Simulation summary

| compound | space group | case | theory | remark | result |
|---|---|---|---|---|---|
| Sr3Pd3Si | P-1 | - | r2SCAN+D3(BJ)-ATM | - | mean density of states in a window of roughly ±0.4 eV centred on E_F 0.433 states/eV per atom |
| SrH2S2 | P-3m1 | neutral S vacancy, 45-atom cell, from the pure elements | rVV10 | - | formation energy E_f 2.30 eV |
| BeZnCd8S4Te6 | Pm | - | DFT (r2SCAN) | - | mean atomic volume 29.2 Å3/atom |
| IrRh3P8 | P1 | - | hybrid DFT (HSE06) | - | photon energy at which the absorption coefficient reaches 10 μm⁻¹ 2.014 eV; R(589 nm) 40.80 %; refractive index n (λ = 589 nm) 4.460; extinction coefficient k at 589 nm 0.568; refractive index n (λ = 193 nm) 2.120; extinction coefficient k at 193 nm 2.495 |
| V3Pd2 | I4/mmm | neutral O_i, vs. pure elements, 25 atoms/cell | DFT (LDA) | doubtful: it includes the strain energy of another functional's geometry | formation energy E_f -1.60 eV |
| Sc6Ru5Sn | Immm | (001) surface, 6.8 Å film | HSEsol | - | mean density of states in a window of roughly ±0.2 eV centred on E_F 0.702 states/eV per atom |
| Ga3AlP4 | P-1 | neutral P vacancy (site 1 of 4), 32-atom cell | hybrid DFT (HSE06) | - | calculated largest spacing between adjacent energy levels near the Fermi level 0.430 eV; calculated gap between the highest occupied and lowest unoccupied levels 0.000 eV |
| V3W2Mo3 | Immm | (010) surface plane, t_film = 8.7 Å | DFT (PBEsol) | - | surface energy 3.15 J/m^2 |
| Ti6IrPd | Pm-3 | neutral Pd vacancy, 32-atom cell, from the pure elements | DFT (r2SCAN) | - | formation energy E_f 4.23 eV |
| Be2Ge2PAs3 | C2 | - | GAM | - | reciprocal of the direction-averaged inverse hole effective mass 0.212 m_0; polycrystalline shear modulus in the Voigt-Reuss-Hill approximation 55.50 GPa; Young's modulus (Voigt–Reuss–Hill average) 130.1 GPa; isotropic Poisson ratio (VRH) 0.172; longitudinal sound velocity v_l (polycrystalline) 5.686 km/s; polycrystalline transverse sound velocity 3.579 km/s |
| CoPtNi2 | P4mm | - | DFT (PBEsol) | - | mean density of states in a window of roughly ±0.2 eV centred on E_F 1.299 states/eV per atom; mean Fermi speed 2.733 10⁵ m/s; DOS spin polarization near E_F -66.88 %; maximum atom-resolved spin moment 1.802 Bohr magnetons |
| Ba2ScAsO6 | Fm-3m | F_O, 1 out of 24 | DFT (r2SCAN) | - | unit-cell edge length a 8.062 angstrom; doped-site bond distance d_avg, averaged over the 2 nearest neighbours 2.193 angstrom; ΔV_atom/V_atom 2.132 % |
| NbGe2 | P6422 | neutral Nb-on-Ge antisite, 27-atom cell, Ge-rich | r2SCAN+D3(BJ)-ATM | - | formation energy E_f 2.39 eV |
| ScIn2N3 | Cc | - | DFT (r2SCAN) | - | unit-cell edge length a 10.60 angstrom; unit-cell parameter b 6.126 angstrom; c lattice constant 6.644 angstrom |
| MnPt2Al4 | R-3m | - | DFT (r2SCAN) | - | unit-cell edge length a 4.263 angstrom; c lattice constant 20.52 angstrom |
| LaY2Cu2Al7 | C2/m | neutral La-on-Cu antisite, 36-atom cell, from the pure elements | hybrid DFT (HSE06) | doubtful: it includes the strain energy of another functional's geometry | formation energy E_f 3.41 eV |
| BaGaBi | P3m1 | - | DFT (PBEsol) | - | calculated band gap 0.24 eV |
| Ag4Al3 | C2/m | (110) surface plane, t_film = 8.3 Å | OFR2 | doubtful: it includes the strain energy of another functional's geometry | surface energy 1.04 J/m^2 |
| In2SnMoO8 | Cmmm | neutral Mo_In, 24-site supercell | DFT (r2SCAN) | doubtful: the moment doesn't fit the electron count, so bands are partly filled on this k-mesh | net spin magnetisation per cell 2.016 Bohr magnetons; maximum atom-resolved spin moment 0.912 Bohr magnetons |
| GeSiC | I-4m2 | Ga_Si, 1 out of 10 | DFT (LDA) | - | mean density of states in a window of roughly ±0.4 eV centred on E_F 0.107 states/eV per atom |
| Ti4GaC2 | Cmcm | neutral V_Ti (4-fold site), 42-site supercell | r2SCAN+SOC | - | mean density of states in a window of roughly ±0.4 eV centred on E_F 0.510 states/eV per atom |
| ThCrS3 | Pnma | (001) surface plane, t_film = 5.8 Å | HISS | not the ground state; doubtful | calculated band gap 1.97 eV |
| Ti4RuPd | P4/mmm | - | MACE-MPA-0 (machine-learned potential) | - | elastic stiffness c44 70.90 GPa; isotropic Poisson ratio (VRH) 0.330; longitudinal sound velocity v_l (polycrystalline) 5.999 km/s; polycrystalline transverse sound velocity 3.024 km/s; Debye temperature (elastic) 403.6 K |
| BaCdBiF | P4/nmm | (100) surface plane, t_film = 9.3 Å | HISS+SOC | - | calculated smallest direct gap 0.797 eV |